Calculated properties

When a (100) slab of In2Ga3As3Sb2 (space group No. 44) (4.2 Å film) is calculated with LDA (remark: doubtful: it includes the strain energy of another functional's geometry), the surface energy σ is 0.52 J/m2. We ran r2SCAN on the (010) surface of Cr5Al (space group Cmmm) (12.1 Å film) (remark: doubtful) and found that its surface energy σ is 2.63 J/m2. When a (10-11) slab of Au2Ag3 (space group No. 166) (9.9 Å film) is calculated with r2SCAN+SOC, the surface energy σ is 1.07 J/m2. We ran r2SCAN+SOC on a (001) slab of Ir5Rh4 (space group No. 139) (7.6 Å film) (remark: doubtful: it includes the strain energy of another functional's geometry) and found that its surface energy σ is 2.97 J/m2. We ran PET-OMAD-S (machine-learned potential) on a (010) slab of Ag5Cu (space group No. 38) (4.2 Å film) and found that its surface energy σ is 1.26 J/m2. We ran r2SCAN+rVV10 on a (11-20) slab of ZrAgAl (space group No. 194) (9.1 Å film) (remark: doubtful: it includes the strain energy of another functional's geometry) and found that its surface energy σ is 1.83 J/m2. When a (110) slab of Ru3GeSi2 (space group No. 123) (6.2 Å film) is calculated with PBEsol, the surface energy σ is 1.84 J/m2. When a (10-10) slab of Sc2Zn2O5 (space group No. 164) (11.0 Å film) is calculated with r2SCAN, the surface energy σ is 1.31 J/m2. We ran SOGGA on a (11-20) slab of Mg2Zn3Se4Te (space group No. 160) (8.2 Å film) and found that its surface energy σ is 0.34 J/m2. When a (100) slab of LaIr2Al2 (space group No. 129) (12.8 Å film) is calculated with r2SCAN+D3(BJ), the surface energy σ is 1.94 J/m2. When a (010) slab of Ca3PdCu (space group No. 11) (8.3 Å film) is calculated with PBEsol, the surface energy σ is 0.80 J/m2. We ran r2SCAN+SOC on a (100) slab of HfZr5N5 (space group No. 12) (14.5 Å film) and found that its surface energy σ is 2.89 J/m2. When a (100) slab of HfVO4 (space group No. 12) (12.1 Å film) is calculated with PBEsol, the surface energy σ is 0.99 J/m2. We ran PBEsol on the (100) surface of Na2UO4 (space group Pbam) (8.5 Å film) and found that its surface energy σ is 0.53 J/m2. We ran MACE-MPA-0 (machine-learned potential) on the (100) surface of PrCoGe (space group P4/nmm) (6.1 Å film) and found that its surface energy σ is 1.02 J/m2. When the (001) surface of Sc3GeTe2 (space group Fddd) (6.0 Å film) is calculated with LDA (remark: doubtful: it includes the strain energy of another functional's geometry), the surface energy σ is 1.54 J/m2. We ran r2SCAN+rVV10 on a (100) slab of MoRu2Ni (space group No. 44) (8.1 Å film) (remark: doubtful: it includes the strain energy of another functional's geometry) and found that its surface energy σ is 3.21 J/m2. We ran PBEsol on a (11-20) slab of FeCo3Ni3 (space group No. 160) (3.7 Å film) and found that its surface energy σ is 2.77 J/m2. We ran HSE06 on a (10-10) slab of Mg3Ir2PtIn3 (space group No. 189) (19.7 Å film) (remark: doubtful: it includes the strain energy of another functional's geometry) and found that its surface energy σ is 1.19 J/m2. When a (10-10) slab of HfNi3Ge2 (space group No. 194) (10.5 Å film) is calculated with GAM (remark: doubtful: it includes the strain energy of another functional's geometry), the surface energy σ is 1.91 J/m2. When a (10-11) slab of Ti3Al (space group No. 194) (6.7 Å film) is calculated with PET-MAD-S 1.6 (machine-learned potential), the surface energy σ is 2.38 J/m2. We ran HSEsol on a (11-20) slab of Nb2W3Mo4 (space group No. 164) (8.9 Å film) (remark: doubtful: it includes the strain energy of another functional's geometry) and found that its surface energy σ is 3.50 J/m2. We ran PET-OMat-S (machine-learned potential) on the (11-20) surface of YCuSe2 (space group P3m1) (4.0 Å film) and found that its surface energy σ is 0.42 J/m2. When a (100) slab of YTiNbIr2 (space group No. 119) (6.5 Å film) is calculated with PET-OMAD-S (machine-learned potential), the surface energy σ is 1.90 J/m2.